First-principles data

| crystal | space group | system | functional | remark | result | measured |
|---|---|---|---|---|---|---|
| short-circuited TiN(111)/Hf$_{0.5}$Zr$_{0.5}$O$_2$(001)/TiN(111) capacitor with a polar Pca2_1 film and Ti-terminated electrodes | - | 8 cation planes across the film, ordered alloy, misfit taken up by straining the rock-salt TiN, abrupt single-domain approximation, P measured from cubic fluorite, 1/2 O inserted per terminal cation at the top interface, downward polarization | r²SCAN+rVV10 | not checked against measurements; the film became distorted at an interface | out-of-plane E-field in the film (negative if depolarizing) -0.8 MV/cm | - |
| one Cr atom on freestanding graphene with a single C vacancy surrounded by 3 substitutional N atoms in place of its rim atoms | - | - | RPBE on r²SCAN+rVV10 geometries | the same calculation in r2SCAN+rVV10 missed its lab check; the saddle is unconfirmed | E$_{TS}$ − E$_{free}$ atom for penetration through the sheet -1.30 eV; energy difference between the penetration transition state and an adatom on the pristine sheet, positive if the transition state is higher -1.34 eV | - |
| HF on amorphous HfO$_2$ (6.7 F per nm²) | - | molecular adsorbate, areal density 0.84 nm⁻² | r²SCAN+rVV10 | one small patch, and a learned potential made the glass; the surface is metastable, as it has a lower form; at best metastable, as a reacted form is lower in r2SCAN+rVV10; a bond of the surface opens | Bader charge on the adsorbate (net, positive for electron loss) -0.01 e; change in vacuum level on adsorption 0.17 eV | - |
| gas-phase reaction NbCl4(NMe2) → NbCl4 + NMe2 | - | - | a collision-limit estimate on PBE0-D3(BJ) | not checked against measurements | log10 of an upper bound on the high-pressure rate constant in s⁻¹ at 200 °C -6.3; log10 of an upper bound on the high-pressure rate constant in s⁻¹ at 300 °C -1.9; log10 of an upper bound on the high-pressure rate constant in s⁻¹ at 400 °C 1.2 | - |
| amorphous In-Ga mixed oxide with a molar In-to-Ga ratio of 1:1 | - | O atom (neighbours Ga at 1.86 Å (which has 5 O), Ga at 1.88 Å (6 O), In at 2.07 Å (4 O); 3.52 Å from the defect) at an O vacancy (charge 0; the missing O was bonded to 1 In and 3 Ga; nearest metals In at 1.5 Å, Ga at 1.6 Å, Ga at 2.7 Å, Ga at 2.7 Å and Ga at 3.1 Å) | LAK with a full core hole on r²SCAN geometries | such values missed their lab check; a learned potential made the glass; includes a lasting rearrangement of the glass | ΔE$_{onset}$ (O K-edge XAS, relative to the same atom without the defect) 0.20 eV; O K-edge absorption centroid shift relative to the same atom without the defect 0.15 eV | - |
| Ge (Fd-3m) with B on 0.781% of the Ge sites (3.4×10²⁰ cm⁻³) | - | periodic array of neutral dopants, at the undoped r2SCAN lattice, no spin-orbit coupling, conduction band edge taken at L | LAK on r²SCAN geometries | not checked against measurements | impurity scattering potential for holes (rms matrix element times cell volume) at q = 0.48 Å⁻¹ and 0.28 eV from the valence band edge 16 eV Å³ | - |
| I in place of one Ni atom 4.0 Å below the ferromagnetic Ni(111) surface | - | - | BEEF-vdW on rescaled rev-vdW-DF2 geometries | the same calculation in rev-vdW-DF2 missed its lab check on pure metals | ΔE$_{sub}$ for μ(I) = E(HI gas) − ½ E(H$_2$ gas) and μ(Ni) = E(FM solid Ni) 2.35 eV | - |
| 4H-carborundum | - | S atom occupying a Si lattice site ($\mathrm{S_{Si}}$), ground-state structure at each charge state q | HSE06 | the same atoms are lower as another defect; not checked against measurements | (+/0) charge transition level above the VBM 2.13 eV; pressure coefficient of ε(+1/0) − E$_V$ 13 meV/GPa; linear pressure coefficient of E$_{CBM}$ − ε(+1/0) -11 meV/GPa | SiC (4H, P63mc): defect level below the conduction band = 410 meV, or 0.41 eV (for S, donor, cubic site (assignment uncertain), Hall effect) |
| isolated neutral O–V diatomic system | - | lowest-energy electronic solution found, vs. two non-interacting atoms | scalar-relativistic MP2 | not checked against measurements | energy relative to the separated atoms at R = 0.125 Å 9192.3 eV; energy relative to the separated atoms at R = 0.15 Å 6715.6 eV; energy relative to the separated atoms at R = 0.2 Å 3869.5 eV; energy relative to the separated atoms at R = 0.25 Å 2399.7 eV; energy relative to the separated atoms at R = 0.3 Å 1585.2 eV; energy relative to the separated atoms at R = 0.35 Å 1105.4 eV | - |
| TiO$_2$:N (rutile, 2 N_O and 1 V_O in 16 formula units) | - | lowest-energy config. found, stress = 0, SG Cm, ideal rutile axes, a ≤ b | PBEsol | the same calculation in r2SCAN+rVV10 missed its lab check; the cell is polar, so this may be a frozen ferroelectric's response; undoped rutile TiO2 comes out much too soft | polar soft-mode frequency ω$_{SM}$ along a 55 cm^-1; soft-mode wavenumber along b 55 cm^-1; frequency of the c-polarised soft phonon 55 cm^-1; relative contribution of the soft mode to the lattice dielectric constant along a 0.19; relative weight of the soft mode in the phonon part of the permittivity (E ∥ b) 0.19; relative contribution of the soft mode to the lattice dielectric constant along c 0.57 | - |
| isolated neutral V–Ni diatomic system | - | lowest-energy electronic solution found, vs. two non-interacting atoms | scalar-relativistic ωB97M-V | not checked against measurements | energy relative to the separated atoms at R = 1.1 Å 35.86 eV; energy relative to the separated atoms at R = 1.2 Å 20.50 eV; energy relative to the separated atoms at R = 1.3 Å 11.55 eV; energy relative to the separated atoms at R = 1.4 Å 6.440 eV; energy relative to the separated atoms at R = 1.5 Å 3.394 eV; energy relative to the separated atoms at R = 1.6 Å 1.570 eV | - |
| wurtzite AlN with Ca on 8.33% of the cation sites and Zr on 8.33% of the cation sites | - | stress-free, one quasi-random Al40Ca4Zr4N48 cell, single domain | LDA | the same calculation in r2SCAN+rVV10 missed its lab check | piezo coefficient d33 11.1 pm/V; piezo coefficient d31 -4.5 pm/V; piezo coefficient d15 -4.2 pm/V; thin-film piezoelectric coefficient d33,f along c, substrate-clamped 7.05 pm/V | - |
| rearranged form of fluorinated rutile TiO2(110), with terminal F and bridging F, after adsorbing 5.2 HF per nm² | - | removal of one surface atom as H2O(g), 1.15 nm² cell | HSE06//r²SCAN+rVV10 | not checked against measurements; a rebuilt layer, which a real surface needn't reach; an upper bound; sensitive to the slab's thickness | ΔE$_{removal}$ at the most favorable site found, with any ligands drawn from the surface 1.02 eV | - |
| a 5-atom Ta cluster on bare cubic TaN(100), distorted | - | lowest heaped or upright form | PBEsol | a soft, vacancy-free slab, unlike the real crystal | shortest Ta-Ta bond length in the cluster 2.70 Å; minimum distance to surface N atoms 2.05 Å; cluster charge by Bader (QTAIM) partitioning 1.29 e; sum of the Hirshfeld spin moments of the cluster atoms 1.2 μ_B; E$_{adh}$, frozen free-cluster reference (positive = bound) 13.29 eV | - |
| amorphous Si3N4 with 4.3 NH2 and 4.3 NH per nm² | - | reaction N-H* + Si3H8 → N-SiH2(SiH3)* + SiH4, 1.16 nm² cell, gas at 10 Pa | transition-state theory on optB88-vdW//r²SCAN+rVV10 | r2SCAN+rVV10 missed its lab check on sticking probabilities; its edge-sharing tetrahedra may be unusually reactive; one patch of a glass that a learned potential made; other bonds change too; the saddle may be that of another motion; the slab has a lower form | log10 of the net rate per site in s⁻¹ at 150 °C, ignoring competing reactions -6.5; log10 of the net rate per site in s⁻¹ at 250 °C, ignoring competing reactions -5.3; log10 of the net rate per site in s⁻¹ at 350 °C, ignoring competing reactions -4.5; log10 of the net rate per site in s⁻¹ at 450 °C, ignoring competing reactions -3.9 | - |
| amorphous Al2O3 with 7.2 OH per nm² | - | reaction O-[C3H9Si]* + AlMe3 → O-AlMe2* + [C3H9Si]Me (AlMe3 = trimethylaluminium) at a full inhibitor layer of (dimethylamino)trimethylsilane (bound by SiMe3(NMe2) + H* → SiC3H9* + C2H7N; 2.7 per nm²), less one molecule per cell,, 1.11 nm² cell | rev-vdW-DF2//r²SCAN+rVV10 | not checked against measurements; from a constrained structure, not a true saddle; one patch of a glass that a learned potential made; the slab has a lower form | transition-state energy relative to the separated reactants 0.43 eV; activation barrier relative to the adsorbed state 2.01 eV | - |
| amorphous In-Ga mixed oxide with a molar In-to-Ga ratio of 1:5 | - | Ga atom (bonded to 5 O at 1.88 to 1.93 Å), sample 1, generated by quenching, no defect introduced | LAK on r²SCAN geometries | such values missed their lab check; a learned potential made the glass | NQCC C_Q for Ga-71 -12.3 MHz | - |
| amorphous In-Ga-Zn-O (In:Ga:Zn = 2:1:2) | - | O atom (neighbours Ga at 1.87 Å (which has 3 O), Zn at 2.06 Å (4 O), In at 2.17 Å (5 O), Zn at 2.24 Å (4 O); 3.23 Å from the defect) at an O vacancy (charge +1; the missing O was bonded to 2 Ga and 1 Zn; nearest metals Ga at 1.6 Å, Zn at 2.2 Å, Ga at 2.7 Å, Zn at 2.9 Å and Ga at 3.4 Å) | LAK on r²SCAN geometries | a learned potential made the glass; this form is never the stable one in HSE06 | s-orbital spin population in the atom's PAW sphere 0.003 electrons; on-site p spin magnetisation within the PAW radius 0.050 electrons | - |
| diamond cubic Si | Fd-3m | interstitial vanadium (V, which isn't a vacancy), charge +1, spin 2, about D2d symmetry, nucleus: Si with 4 Si at 2.33 to 2.35 Å, 4.81 Å from the atom with the most spin, mean of 4 alike | PBEsol on HSE06 geometries | the ground state is unsure; not a gapped ground state in this method | site spin magnetisation (Voronoi-cell integration) 0.025 electrons | - |
| amorphous-phase InGaZnO$_4$ | - | In atom (bonded to 5 O; 3.41 Å from the defect) at an O vacancy holding one H (charge +1; as H on metal; the missing O was bonded to 2 Ga and 1 Zn; nearest metals Zn at 2.2 Å, Ga at 2.2 Å, Ga at 2.4 Å, Zn at 2.8 Å and Ga at 3.2 Å) | LAK on r²SCAN geometries | such values missed their lab check, which had only other elements; a learned potential made the glass | quadrupole coupling constant C_Q of ¹¹⁵In 151 MHz | - |
| rutile-type TiO$_2$ with 2 Ga on the Ti sublattice and 2 Cl on the O sublattice per 8-formula-unit cell | - | lowest-energy config. found, stress = 0, SG Cm | DD-PBE0 on r²SCAN+rVV10 geometries | not checked against measurements | theoretical energy gap 3.87 eV | - |
| IrCp adsorbed on Al/Ir-terminated IrAl(110) | - | - | optB88-vdW//rev-vdW-DF2 | the same calculation in rev-vdW-DF2 missed its lab check | formation energy E$_f$ with respect to solid iridium and gaseous CH$_4$ and H$_2$ 5.34 eV | - |
| diamond-cubic germanium | - | Na interstitial ($\mathrm{Na_{i}}$), defect charge +1, concentration 1e20 cm⁻³, carrier-phonon scattering not included | r²SCAN + T-matrix and Boltzmann transport | this method missed its lab check on dopants that give free carriers | phonon thermal conductivity k$_{ph}$ at 300 K for a Casimir length of 20 nm 6.69 W/(m K); phonon thermal conductivity k$_{ph}$ at 300 K for a Casimir length of 100 nm 13.9 W/(m K); phonon thermal conductivity k$_{ph}$ at 300 K for a Casimir length of 1000 nm 26.3 W/(m K) | - |
| orthorhombic molybdenum mononitride | Pnma, orthorhombic | Ru interstitial ($\mathrm{Ru_{i}}$) | RPBE on r²SCAN geometries | not checked against measurements; the perfect host can distort, which makes this less sure | solution energy of Ru relative to bulk Ru 6.62 eV | - |
| (110)-stacked superlattice of SrO and BaO, both in the sodium chloride structure | - | 2 and 2 cation planes in turn, stress-free, space group Pmmn | HSE06 on r²SCAN+rVV10 geometries | not checked against measurements | theoretical energy gap 3.64 eV | - |
| gas-phase reaction IrCl(CO)3 → Ir(CO)3 + Cl | - | - | ωB97M-V//PBE0-D3(BJ) | not checked against measurements | reaction enthalpy Δ$_r$H at T = 298 K 392.3 kJ mol⁻¹ | - |
| KTaO3 | Pm-3m | - | r²SCAN+rVV10 with PBEsol's Born charges and ε∞ | this method missed its lab check; the soft mode is very sensitive to the pseudopotentials | static dielectric constant (at 0 K) 225.0 | - |
| wurtzite GaN doped with 8.33% La on the cation sites | - | film orientation (0001), biaxial strain +2%, one Ga$_{44}$La$_4$N$_{48}$ SQS, switching path: uniform, via layered hexagonal | r²SCAN+rVV10 | this method missed its lab check; real films switch at far lower fields | ideal coercive field from the steepest point of the switching energy profile, forward 35.8 MV/cm; backward-switching intrinsic E$_c$, from the steepest gradient of the energy–polarization path 35.6 MV/cm | - |
| the gas-phase reaction RhF5 → RhF4 + F | - | - | CCSD(T)//PBE0-D3(BJ) | not checked against measurements; a large T1 diagnostic | reaction enthalpy Δ$_r$H at T = 298 K 132.0 kJ mol⁻¹ | - |
| amorphous SiO$_2$ surface bearing 4.1 OH groups per nm² | - | reaction O-H* + Hf(MeCp)2Me(OMe) → O-Hf(MeCp)2Me* + MeOH (Hf(MeCp)2Me(OMe) = methoxo(methyl)bis(methylcyclopentadienyl)hafnium) at a full inhibitor layer of butylphosphonic acid (bound by BuPO3H2 + OH* → PC4H10O3* + H2O; 3.4 per nm²), 1.45 nm² surface unit cell, gas-phase pressure of 10 Pa | transition-state theory on ωB97M-V//r²SCAN+rVV10 | not checked against measurements; a higher saddle may lie on the way; a spectator ligand has slipped on or left its metal; an unconfirmed saddle; one patch of a glass that a learned potential made; the separated products may be too high; the slab has a lower form; with estimated vibrations | log10 of the net rate per site in s⁻¹ at 150 °C, ignoring competing reactions -30.6; log10 of the net rate per site in s⁻¹ at 250 °C, ignoring competing reactions -25.7; log10 of the net rate per site in s⁻¹ at 350 °C, ignoring competing reactions -22.3 | - |
| dissociation of adsorbed CCCC into 2 adsorbed C2 on the Si-terminated Mo$_3$Si(110) surface | - | - | rev-vdW-DF2 | not checked against measurements | reaction energy for separately adsorbed reactants and products -0.08 eV | - |
| interstitial H in a stack of amorphous Al2O3 between W(110) electrodes with 6.2 more O per nm² | - | 3.8 Å inside the electrode from interface 1, 8.8×10¹³ per cm² | LAK | one site in one model; not checked against measurements | formation energy at the metal gate Fermi level, chemical potential from H$_2$ molecules 0.94 eV | - |